Simulation summary

Formula & Space group & Case & Theory & Remark & Result \\
\hline
SnAg$_3$ & P$\bar{6}$m2, No. 187 & - & DFT (LDA) & doubtful & density of states within about 0.2 eV of the Fermi level 0.301 states/eV per atom; mean Fermi velocity 11.01 10⁵ m/s \\
tetragonal chalcocite (Cu$_2$S) & - & uniaxial [110] strain of +1%, laterally clamped & DFT (PBEsol) & - & electron effective mass 0.29 electron masses \\
ZrHfSr$_2$O$_6$ & P4/mmm, No. 123 & under 10 GPa pressure & GW (G0W0 from PBE) & - & calculated smallest direct gap 5.385 eV \\
Sn$_2$AlCuO$_6$ & Pmm2, No. 25 & - & HSE03 & - & magnetic moment 0.01 μB per atom \\
Ge$_2$C$_3$ & R3m, No. 160 & biaxial ε$_∥$ = -1.5%, (0001) plane & rev-vdW-DF2 & - & volume 10.9 Å³ per atom \\
Ni$_2$Co$_3$Fe$_5$ & Cmmm, No. 65 & - & DFT (r2SCAN) & - & magnetic moment 2.02 μB per atom \\
CoFeMn$_2$ & Pmmm, No. 47 & biaxial ε$_∥$ = +0.5%, (001) plane & DFT (PBE) & - & density of states within about 0.2 eV of the Fermi level 1.244 states/eV per atom; mean Fermi velocity 2.249 10⁵ m/s; spin polarisation near the Fermi level 45.66 %; largest spin moment on one atom 2.263 μB \\
AlB$_2$N$_3$ & Fmm2, No. 42 & - & rev-vdW-DF2 & - & lattice constant a 2.681 Å; lattice constant b 6.792 Å; lattice constant c 14.36 Å; density 2.303 g/cm³; mean distance to the nearest neighbour 1.498 Å \\